| compound | space group | theory | result |
|---|---|---|---|
| BiAlSCl4 | I-4 | r2SCAN+rVV10 shifted to the HSE06 gap | onset of direct absorption at 1 per μm 3.85 eV; calculated onset above band gap 0.07 eV; onset of direct absorption at 10 per μm 4.39 eV; direct absorption at 589 nm 0.00 per μm; efficiency of an ideal solar cell 0.5 μm thick by direct absorption 0.2 % |
| HfRh2Sn2 | Pmmn, orthorhombic | r²SCAN | electrons per atom (filled shells, Hf 5d) 2.8; band centre from the Fermi level (filled shells, Hf 5d) -3.01 eV; electrons per atom (filled shells, Rh 4d) 8.4; band centre from the Fermi level (filled shells, Rh 4d) -3.04 eV; electrons per atom (filled shells, Sn 5s) 1.3; band centre from the Fermi level (filled shells, Sn 5s) -8.08 eV |
| LaGeO3Cl | C2/m, monoclinic | r2SCAN+SOC | valence spin splitting 0.00 meV; valence spin splitting coefficient α 0.00 eV Å; conduction spin splitting 0.00 meV; conduction spin splitting coefficient α 0.00 eV Å |
| BaSrZn4 | Imm2, orthorhombic | r²SCAN | electrons per atom (filled shells, Ba 5p) 6.0; band centre from the Fermi level (filled shells, Ba 5p) -13.85 eV; electrons per atom (filled shells, Zn 3d) 10; band centre from the Fermi level (filled shells, Zn 3d) -7.29 eV |
| ZnTi(SO4)3 | R3c | HSE | calculated band gap 4.1 eV |
| VWRh2 | P4/mmm, tetragonal | r²SCAN | mean Bader basin volume (V) 9.5 Å³; mean Bader basin volume (W) 14.7 Å³; mean Bader basin volume (Rh) 15.9 Å³ |
| VFeCoGe | F-43m | r²SCAN | volume 12 Å³ per atom |
| Cd3AsI2Cl | Pm, monoclinic | r2SCAN+rVV10 | nearest neighbours (Cd–As) 2.54 Å; nearest neighbours (Cd–Cl) 2.60 Å; nearest neighbours (Cd–I) 2.79 Å |